First-principles data

Task: estimate the transition-state theory on rev-vdW-DF2//r2SCAN+rVV10 result for the reaction O-H* + CoCp(CO)2 → O-Co(CO)2* + CpH (CoCp(CO)2 = dicarbonyl(cyclopentadienyl)cobalt) on O-covered TiN(111) (1 ML O in the sites the next N layer would occupy), 1/3 of the O carrying H (0.93 nm² supercell, gas pressure 10 Pa) (remark: this method missed its lab check on sticking probabilities; a structure isn't fully relaxed; an approximate top, which may be no true saddle; its electronic state is in doubt; the path was followed in a higher electronic state).
Answer: Arrhenius activation energy of the reaction from the adsorbed state (250 °C) 1.03 eV, log10 of the rate constant of the reaction from the adsorbed state in s⁻¹ (250 °C) 4.2, log10 of the reverse rate constant in s⁻¹ (250 °C) 12.5 and log10 of the reaction probability per collision (250 °C) -8.9

Q: What does transition-state theory on rev-vdW-DF2//r2SCAN+rVV10 give for the reaction SiCl4 → SiCl3* + Cl* on clean germanium (100) surface with p(2×2) ordering of buckled dimers (1.28 nm² supercell, gas pressure 10 Pa) (remark: this method missed its lab check on sticking probabilities; a lower path may exist)?
A: The Arrhenius activation energy of the reaction from the adsorbed state (250 °C) is 0.44 eV, the log10 of the rate constant of the reaction from the adsorbed state in s⁻¹ (250 °C) is 7.7, the log10 of the reverse rate constant in s⁻¹ (250 °C) is -2.3 and the log10 of the reaction probability per collision (250 °C) is -5.2.

Q: What does transition-state theory on optB88-vdW//r2SCAN+rVV10 give for the reaction O-H* + Ru(tmm)(CO)3 → O-Ru(CO)3(tmm·H)* (Ru(tmm)(CO)3 = tricarbonyl(trimethylenemethane)ruthenium) at a full inhibitor layer of 3-hexyne (bound by hexyne + H* → C6H11*; 2.8 per nm²) on model of the native oxide film on cobalt, wurtzite CoO(0001) with bridging OH at a surface density of 5.7 nm⁻² (1.40 nm² supercell, gas pressure 10 Pa) (remark: not checked against measurements; from a constrained structure, not a true saddle; this method nearly closes the oxide's gap; with estimated vibrations)?
A: The Arrhenius activation energy of the reaction from the adsorbed state (250 °C) is 3.58 eV, the log10 of the rate constant of the reaction from the adsorbed state in s⁻¹ (250 °C) is -21.5 and the log10 of the reaction probability per collision (250 °C) is -35.2.

Task: estimate the transition-state theory on rev-vdW-DF2//r2SCAN+rVV10 result for the reaction CoCp(CO)2 → Co(C5H5)(CO)* + CO* (CoCp(CO)2 = dicarbonyl(cyclopentadienyl)cobalt) at a full inhibitor layer of acetylacetone (enol) (bound by Hacac → C5H7O2* + ½ H2; 2.7 per nm²) on Cu(111) (clean surface) (1.48 nm² supercell, gas pressure 10 Pa) (remark: not checked against measurements; a higher saddle may lie on the way; the inhibitors move aside, over an unknown barrier; with estimated vibrations).
Answer: Arrhenius activation energy of the reaction from the adsorbed state (250 °C) 0.34 eV, log10 of the rate constant of the reaction from the adsorbed state in s⁻¹ (250 °C) 9.8, log10 of the reverse rate constant in s⁻¹ (250 °C) 9.5 and log10 of the forward rate per site in s⁻¹, ignoring the reverse reaction (250 °C) -0.7

Q: What does transition-state theory on rev-vdW-DF2//r2SCAN+rVV10 give for the reaction MoF6 → MoF5* + F* at a full inhibitor layer of butanethiol (bound by BuSH → C4H9S* + ½ H2; 6.1 per nm²), less one molecule per cell, on bare W(110) (1.48 nm² cell, gas at 10 Pa) (remark: not checked against measurements; an unconfirmed saddle; the inhibitors move aside, over an unknown barrier; the reference layer relaxed to a lower form; with estimated vibrations)?
A: The Arrhenius activation energy of the reaction from the adsorbed state (400 °C) is 0.01 eV, the log10 of the rate constant of the reaction from the adsorbed state in s⁻¹ (400 °C) is 13.1, the log10 of the reverse rate constant in s⁻¹ (400 °C) is 8.3 and the log10 of the forward rate per site in s⁻¹, ignoring the reverse reaction (400 °C) is 4.1.

Task: estimate the transition-state theory on HSE06-D3(BJ)//r2SCAN+rVV10 result for the reaction C6H15OSi* + H2O → C6H16OSi + OH* at a full inhibitor layer of butyl(dimethylamino)dimethylsilane (bound by SiMe2(nBu)(NMe2) + H* → SiC6H15* + C2H7N; 2.5 per nm²) on a-HfO2 (6.7 OH/nm²) (1.19 nm² supercell, gas pressure 10 Pa) (remark: r2SCAN+rVV10 missed its lab check on layers' densities and losses; crowded by its periodic images; one patch of a glass that a learned potential made).
Answer: Arrhenius activation energy of the reaction from the adsorbed state (250 °C) 0.56 eV, log10 of the rate constant of the reaction from the adsorbed state in s⁻¹ (250 °C) 7.8 and log10 of the reaction probability per collision (250 °C) -4.8

Q: What does transition-state theory on ωB97M-V//r2SCAN+rVV10 give for the reaction O-H* + Mo(MeCp)(CO)2(NO) → O-Mo(CO)2(NO)* + MeCpH (Mo(MeCp)(CO)2(NO) = dicarbonyl(methylcyclopentadienyl)(nitrosyl)molybdenum) at a full inhibitor layer of (dimethylamino)trimethylsilane (bound by SiMe3(NMe2) + H* → SiC3H9* + C2H7N; 2.8 per nm²), less one molecule per cell, on a-SiO2 (4.1 OH/nm²) (1.45 nm² supercell, gas pressure 10 Pa) (remark: not checked against measurements; from a constrained structure, not a true saddle; one patch of a glass that a learned potential made; the slab has a lower form; with estimated vibrations)?
A: The Arrhenius activation energy of the reaction from the adsorbed state (250 °C) is 1.26 eV, the log10 of the rate constant of the reaction from the adsorbed state in s⁻¹ (250 °C) is 0.7 and the log10 of the reaction probability per collision (250 °C) is -10.7.

Task: estimate the transition-state theory on rev-vdW-DF2//r2SCAN+rVV10 result for the reaction CoCp2 → C10H9Co* + H* (by C-H scission; CoCp2 = bis(cyclopentadienyl)cobalt) at a full inhibitor layer of bis(dimethylamino)dimethylsilane (bound by SiMe2(NMe2)2 → SiC6H17N2* + ½ H2; 1.9 per nm²) on Ru(0001) (clean surface) (1.57 nm² supercell, gas pressure 10 Pa) (remark: not checked against measurements; the inhibitors move aside, over an unknown barrier; with estimated vibrations).
Answer: Arrhenius activation energy of the reaction from the adsorbed state (250 °C) 1.00 eV, log10 of the rate constant of the reaction from the adsorbed state in s⁻¹ (250 °C) 2.1, log10 of the reverse rate constant in s⁻¹ (250 °C) 5.3 and log10 of the reaction probability per collision (250 °C) -9.3

Q: What does transition-state theory on HSE06-D3(BJ)//r2SCAN+rVV10 give for the reaction Mo(NMe2)3* + H2 → MoH(NMe2)2* + HNMe2 on amorphous MoO3 with 4.1 OH per nm² (a model of molybdenum's native oxide), carrying the product of O-H* + Mo(NMe2)4 → O-Mo(NMe2)3* + HNMe2 (1.46 nm² cell, gas at 10 Pa) (remark: not checked against measurements; a spin crossing wasn't calculated; includes a rearrangement of the surface; its electronic state is in doubt; one patch of a glass that a learned potential made; the precursor's own reaction is doubtful)?
A: The Arrhenius activation energy of the reaction from the adsorbed state (250 °C) is 0.95 eV and the log10 of the rate constant of the reaction from the adsorbed state in s⁻¹ (250 °C) is 3.2.

Task: estimate the transition-state theory on r2SCAN+rVV10 result for the reaction Ru(dmbd)(CO)3 → Ru(dmbd)(CO)2* + CO (Ru(dmbd)(CO)3 = tricarbonyl(2,3-dimethylbutadiene)ruthenium) on Si(100)-(2×1), with one NH2 and one H on each dimer, and every NH2 on the same side of the row (1.18 nm² cell, gas at 10 Pa) (remark: this method missed its lab check on sticking probabilities).
Answer: Arrhenius activation energy of the reaction from the adsorbed state (250 °C) 1.63 eV, log10 of the prefactor of the reaction from the adsorbed state in s⁻¹ (250 °C) 13.1, log10 of the rate constant of the reaction from the adsorbed state in s⁻¹ (250 °C) -2.6, log10 of the reverse rate constant in s⁻¹ (250 °C) 8.4 and log10 of the reaction probability per collision (250 °C) -15.5

Task: estimate the transition-state theory on optB88-vdW//r2SCAN+rVV10 result for the reaction N-H* + HfCl4 → N-HfCl3* + HCl at a full inhibitor layer of pinacolborane (bound by HBpin + H* → BC6H12O2* + H2; 1.7 per nm²) on amorphous Si3N4 with 4.3 NH2 and 4.3 NH per nm² (1.16 nm² cell, gas at 10 Pa) (remark: not checked against measurements; an unconfirmed saddle; its edge-sharing tetrahedra may be unusually reactive; one patch of a glass that a learned potential made; the slab has a lower form; with estimated vibrations).
Answer: Arrhenius activation energy of the reaction from the adsorbed state (250 °C) 1.20 eV, log10 of the rate constant of the reaction from the adsorbed state in s⁻¹ (250 °C) 1.6, log10 of the reverse rate constant in s⁻¹ (250 °C) 9.8 and log10 of the reaction probability per collision (250 °C) -1.2

Task: estimate the transition-state theory on r2SCAN+rVV10 result for the reaction C5H4N* + H2O → pyridine + OH* at a full inhibitor layer of pyridine (bound by pyridine → C5H4N* + ½ H2; 4.2 per nm²) on Pt(111) (clean surface) (1.67 nm² supercell, gas pressure 10 Pa) (remark: this method missed its lab check on layers' densities and losses).
Answer: Arrhenius activation energy of the reaction from the adsorbed state (250 °C) 1.49 eV, log10 of the prefactor of the reaction from the adsorbed state in s⁻¹ (250 °C) 10.9, log10 of the rate constant of the reaction from the adsorbed state in s⁻¹ (250 °C) -3.4, log10 of the reverse rate constant in s⁻¹ (250 °C) 9.3, Arrhenius activation energy of desorption of the gaseous product (250 °C) 0.63 eV and log10 of the prefactor of desorption of the gaseous product in s⁻¹ (250 °C) 17.6

Q: What does transition-state theory on HSE06-D3(BJ)//r2SCAN+rVV10 give for the reaction MoF6 → MoF5* + F* on hydroxylated (0001) face of hexagonal La2O3 at an areal OH density of 10.0 nm⁻² (1.20 nm² supercell, gas pressure 10 Pa) (remark: r2SCAN+rVV10 missed its lab check on sticking probabilities; includes a surface proton's move; other bonds change too; the slab has a lower form; the surface has many forms, and lower ones may exist)?
A: The Arrhenius activation energy of the reaction from the adsorbed state (250 °C) is 0.92 eV, the log10 of the rate constant of the reaction from the adsorbed state in s⁻¹ (250 °C) is 5.7 and the log10 of the forward rate per site in s⁻¹, ignoring the reverse reaction (250 °C) is 4.2.

Q: What does transition-state theory on rev-vdW-DF2//r2SCAN+rVV10 give for the reaction Ru(EtCp)2 → C14H17Ru* + H* (by C-H scission, on the surface's metal atoms; Ru(EtCp)2 = bis(ethylcyclopentadienyl)ruthenium) at a full inhibitor layer of aniline (bound by aniline + OH* → C6H6N* + H2O; 3.8 per nm²), less one molecule per cell, on disordered RuO2 layer on Ru(0001), with 3.8 OH per nm² (a model of ruthenium's native oxide) (1.57 nm² cell, gas at 10 Pa) (remark: not checked against measurements; its electronic state is in doubt; one patch of a glass that a learned potential made; other bonds change too; the inhibitors move aside, over an unknown barrier; with estimated vibrations)?
A: The Arrhenius activation energy of the reaction from the adsorbed state (250 °C) is 1.09 eV, the log10 of the rate constant of the reaction from the adsorbed state in s⁻¹ (250 °C) is 3.0, the log10 of the reverse rate constant in s⁻¹ (250 °C) is 9.8 and the log10 of the forward rate per site in s⁻¹, ignoring the reverse reaction (250 °C) is -1.4.

Q: What does transition-state theory on ωB97M-V//r2SCAN+rVV10 give for the reaction C8H11O2Si* + H2 → C8H12O2Si + H* at a full inhibitor layer of trimethoxy(phenyl)silane (bound by SiPh(OMe)3 + H* → SiC8H11O2* + CH4O; 1.8 per nm²) on a-Al2O3 (7.2 OH/nm²) (1.11 nm² supercell, gas pressure 10 Pa) (remark: r2SCAN+rVV10 missed its lab check on layers' densities and losses; a higher saddle may lie on the way; one patch of a glass that a learned potential made; the slab has a lower form)?
A: The Arrhenius activation energy of the reaction from the adsorbed state (250 °C) is 2.14 eV, the log10 of the rate constant of the reaction from the adsorbed state in s⁻¹ (250 °C) is -10.1 and the log10 of the reaction probability per collision (250 °C) is -23.5.

Q: What does transition-state theory on rev-vdW-DF2//r2SCAN+rVV10 give for the reaction O-H* + MoCl5 → O-MoCl4* + HCl at a full inhibitor layer of trimethoxy(propyl)silane (bound by Si(nPr)(OMe)3 + H* → SiC5H13O2* + CH4O; 1.6 per nm²) on a-Ta2O5 (4.7 OH/nm²) (1.27 nm² supercell, gas pressure 10 Pa) (remark: not checked against measurements; one patch of a glass that a learned potential made; the slab has a lower form; with estimated vibrations)?
A: The Arrhenius activation energy of the reaction from the adsorbed state (400 °C) is 1.23 eV, the log10 of the rate constant of the reaction from the adsorbed state in s⁻¹ (400 °C) is 4.0 and the log10 of the reaction probability per collision (400 °C) is -6.3.

Task: estimate the transition-state theory on rev-vdW-DF2//r2SCAN+rVV10 result for the reaction O-[C3H9Si]* + HfCl4 → O-HfCl3* + [C3H9Si]Cl at a full inhibitor layer of (dimethylamino)trimethylsilane (bound by SiMe3(NMe2) + H* → SiC3H9* + C2H7N; 3.0 per nm²) on hydroxylated m-ZrO2(-111) surface (4.5 bridging OH/nm²) (1.33 nm² supercell, gas pressure 10 Pa) (remark: not checked against measurements; from a constrained structure, not a true saddle; the top may be a constrained point on the way into the layer; with estimated vibrations).
Answer: Arrhenius activation energy of the reaction from the adsorbed state (250 °C) 0.98 eV, log10 of the rate constant of the reaction from the adsorbed state in s⁻¹ (250 °C) 1.1 and log10 of the reaction probability per collision (250 °C) -13.6

Task: estimate the transition-state theory on HSE06-D3(BJ)//r2SCAN+rVV10 result for the reaction Ru(dmbd)(CO)3 → Ru(dmbd)(CO)2* + CO (Ru(dmbd)(CO)3 = tricarbonyl(2,3-dimethylbutadiene)ruthenium) on SiC (4H polytype, (0001) surface, one OH bound to each top Si) (0.98 nm² supercell, gas pressure 10 Pa) (remark: r2SCAN+rVV10 missed its lab check on sticking probabilities; from a constrained structure, not a true saddle; on the hexagonally stacked one of this polytype's two terraces; with estimated vibrations).
Answer: Arrhenius activation energy of the reaction from the adsorbed state (250 °C) 2.11 eV, log10 of the rate constant of the reaction from the adsorbed state in s⁻¹ (250 °C) -9.3 and log10 of the reaction probability per collision (250 °C) -22.4

Task: estimate the transition-state theory on optB88-vdW//r2SCAN+rVV10 result for the reaction MoOCl4 → MoCl4* + O* on Si0.5Ge0.5(100)-(2×1), with one H on each dimer atom (1.22 nm² cell, gas at 10 Pa) (remark: r2SCAN+rVV10 missed its lab check on sticking probabilities; a higher saddle may lie on the way; an electron probably moves on adsorption; one random arrangement of the alloy; other bonds change too; with estimated vibrations).
Answer: Arrhenius activation energy of the reaction from the adsorbed state (250 °C) 1.03 eV, log10 of the rate constant of the reaction from the adsorbed state in s⁻¹ (250 °C) 3.4 and log10 of the forward rate per site in s⁻¹, ignoring the reverse reaction (250 °C) 0.0